- wurtzite AlN with Ca on 8.33% of the cation sites and O on 8.33% of the anion sites, stress-free, one quasi-random Al44Ca4N44O4 cell, single domain: LDA (remark: not checked against measurements) stiffness matrix element C11 348 GPa, stiffness matrix element C12 145 GPa, stiffness matrix element C13 116 GPa, stiffness matrix element C33 305 GPa, stiffness matrix element C44 102 GPa
- polar Pca2₁ ZrO2 containing Lu on 6.25% of cation sites together with compensating O-site vacancies on 1.56% of O sites, no applied stress, random alloy modelled by one Zr30Lu2O63 SQS, single-domain, axis convention: 1 the longest axis, 3 parallel to P on the fluorite-referenced branch: r2SCAN (remark: not checked against measurements) stiffness matrix element C11 342 GPa, stiffness matrix element C22 377 GPa, stiffness matrix element C33 377 GPa, stiffness matrix element C23 126 GPa, stiffness matrix element C13 105 GPa, stiffness matrix element C12 136 GPa
- wurtzite AlN co-doped with Zn (16.7% of cation sites) and Hf (16.7% of cation sites), (0001) film, biaxial strain ε = -1%, one Al32Zn8Hf8N48 quasirandom cell, no domain walls: r2SCAN+rVV10 (remark: not checked against measurements) stiffness matrix element C11 331 GPa, stiffness matrix element C12 153 GPa, stiffness matrix element C13 126 GPa, stiffness matrix element C33 290 GPa, stiffness matrix element C44 90 GPa
- wurtzite Zn0.67Mg0.33O doped with 8.33% Be on the cation sites, 0 GPa, Zn28Mg16Be4O48 quasirandom supercell, single configuration, one polar domain: r2SCAN (remark: not checked against measurements) stiffness matrix element C11 213 GPa, stiffness matrix element C12 119 GPa, stiffness matrix element C13 106 GPa, stiffness matrix element C33 202 GPa, stiffness matrix element C44 48 GPa